Computed values

We ran HSE on an oxygen antisite on the chlorine site in tetragonal ErBi2O4Cl (space group P4/mmm) (remark: 4f levels left out) and found that its (1+/0) defect level above the top of the valence band is 0.90 eV, its donor ionization energy (1+/0) is 1.55 eV, its acceptor ionization energy (0/1-) is 0.93 eV and its (0/1-) defect level below the bottom of the conduction band is 1.51 eV.
When a substitutional gallium impurity at the germanium site in monoclinic Ge3SeS2 (space group P21/m) (site 2e at 0.34 0.25 0.83) is calculated with r2SCAN+rVV10 with HSE06 band edges, the unpaired electron number in the q = 0 state is 1 and the unpaired electron number in the q = -1 state is 0.00.
When a cadmium antisite on the antimony site in chalcopyrite CdSiSb2 is calculated with r2SCAN+rVV10 with HSE06 band edges, the (1+/0) defect level above the top of the valence band is 0.35 eV, the donor ionization energy (1+/0) is 0.59 eV, the acceptor ionization energy (0/1-) is 0.41 eV and the (0/1-) defect level below the bottom of the conduction band is 0.53 eV.
When a substitutional lithium impurity at the strontium site in rhombohedral SrAl2Sb2O7 (space group R32) is calculated with r2SCAN with HSE06 band edges (remark: further charges may be stable), the acceptor ionization energy (0/1-) is 1.24 eV and the (0/1-) defect level below the bottom of the conduction band is 3.14 eV.
We ran r2SCAN+rVV10 on trigonal SrZn2Sb2(10-11) (space group P-3m1) (outermost layer Zn, subsurface Sb) and found that its surface energy γ is 0.46 J/m^2.
When a nitrogen antisite on the boron site in monoclinic Al7BN8 (space group Cm) (in the growth that favours it most) is calculated with r2SCAN with HSE06 band edges, the defect formation energy E^f for a mid-gap Fermi level is 6.10 eV.
We ran r2SCAN with HSE06 band edges on Al on Si's site in SrGa2Si2O8 (space group P21/c) (site 4e at 0.06 0.08 0.74, in the growth that favours it most) (remark: further charges may be stable) and found that its E_form at the VBM (q = 0) is 1.82 eV and its E_form at the VBM (q = -1) is 3.93 eV.
When SrFeTeO6 (space group C2) is calculated with r²SCAN, the heat of formation is -1.80 eV/atom.
When the (10-10) surface of 10H-SiC (space group P3m1) (ending in Si2C2 (out of Si3C3) over Si4C4) is calculated with r²SCAN, the work function φ is 4.72 eV. Experiment gives SiC (6H, P63mc) a work function of 4.7 eV (300 K, n-type).
We ran r2SCAN+rVV10 on tetragonal Ba4HfAs4(110) (space group P42/nmc) (outermost layer 2 Ba, subsurface 2 As, from the bulk band edges) and found that its electron affinity χ is 2.12 eV.
When a neutral Mg vacancy in LaMg3 (space group Fm-3m) (site 8c at 0.25 0.25 0.25, Mg-rich) is calculated with r²SCAN, the unrelaxed formation energy E_f is 1.12 eV.
When a neutral zirconium monovacancy in tetragonal Zr3GeO8 (space group I-42m) (site 4d at 0 0.5 0.25, Zr-rich) is calculated with r²SCAN, the ΔEf is 16.06 eV.
We ran r²SCAN on orthorhombic HfZr2NiIr2Ga3(011) (space group Amm2) (outermost layer Ga, subsurface ZrNiGa, Ga, Ir and Hf and, on the other side, outermost layer Ir, subsurface Zr) and found that its mean surface energy γ is 2.18 J/m^2 and its isotropic part of the mean tensile surface stress is 0.2 N/m.
We ran r2SCAN with HSE06 band edges on an interstitial hydrogen atom in triclinic Pb6B10O21 (space group P-1) and found that its (1+/1-) defect level above the top of the valence band is 2.86 eV and its (1+/1-) defect level below the bottom of the conduction band is 1.50 eV.
When hexagonal C (space group P63/mmc) is calculated with r2SCAN+rVV10, the exfoliation energy per unit area is 21.0 meV Å⁻², the layer exfoliation energy (ΔE_exf) is 55 meV per atom, the exfoliation energy relative to a lower-energy bulk stacking is 22.4 meV Å⁻², the Φ_monolayer is 4.26 eV and the overall nucleus-to-nucleus thickness of the 2D sheet is 0 Å.
We ran r²SCAN on a neutral carbon monovacancy in hexagonal Mo2Ga2C (space group P63/mmc) (C-rich) and found that its unrelaxed formation energy E_f is 1.13 eV and its change in total magnetic moment is 0.0 μB.
We ran r2SCAN with HSE06 band edges on a substitutional carbon impurity at the oxygen site in monoclinic Li3NbO4 (space group P2/c) (site 4g at 0.27 0.39 0.5, in the growth that favours it most) (remark: further charges may be stable) and found that its E_form at the VBM (q = -2) is 10.71 eV.
We ran HSE on the (100) surface of La3Bi5O12 (space group I-43m) (ending in half a plane of La2Bi4 over Bi, from the bulk band edges) and found that its IP is 5.26 eV.
We ran r²SCAN on the (001) surface of Ti2CrPt (space group P4/mmm) (ending in Ti over Cr and, on the other side, ending in Pt over Ti) and found that its mean surface energy γ is 2.25 J/m^2 and its isotropic part of the mean tensile surface stress is 1.9 N/m.
We ran r2SCAN+rVV10 on the (110) surface of Zn4TeSe3 (space group P-43m) (ending in Zn2Se2 over Zn2TeSe and, on the other side, ending in Zn2TeSe over Zn2Se2) and found that its mean surface energy γ is 0.49 J/m^2 and its isotropic part of the mean tensile surface stress is 0.4 N/m.
We ran r2SCAN+U on orthorhombic BaMoOF4(001) (space group Pbcm) (outermost layer half a layer of O, subsurface F) and found that its isotropic part of the surface stress tensor (positive for tension) is 0.1 N/m.
We ran r2SCAN+rVV10 with HSE06 band edges on a sulfur interstitial in tetragonal Sr4Se3S (space group P4/mmm) and found that its zero-phonon line for hole capture in charge state -2 is 2.49 eV, its relaxation energy E_rel (hole capture, initial charge -2) is 0.94 eV, its mean phonon energy Eph for capture of a hole by the -2 charge state is 24 meV, its lower limit of the Huang-Rhys parameter for hole capture at q = -2 is 39.6, its classical barrier ΔEb for non-radiative hole capture in the -2 charge state is 0.64 eV and its peak photon energy emitted if hole capture by the -2 charge state is radiative is 1.55 eV.
When a substitutional nitrogen impurity at the selenium site in orthorhombic In4Se3 (space group Pnnm) (site 4g at 0.35 0.1 0, in the growth that favours it most) is calculated with r2SCAN+rVV10 with HSE06 band edges, the E_form at the VBM (q = +1) is 1.28 eV and the E_form at the VBM (q = -1) is 2.22 eV.
When orthorhombic CuVO4(001) (space group Imma) (outermost layer 2 O, subsurface V, from the bulk band edges) is calculated with r2SCAN+rVV10, the electron affinity χ is 7.39 eV.